DFT results

Na$_2$PtIr$_2$S$_6$ (C2/m) was studied in r2SCAN meta-GGA, where its hole mass (along b) equals 1.1 m_e, its hole mass (at 6° from a) equals 1.2 m_e and its hole mass (at 6° from the normal to the ab plane) equals 1.8 m_e.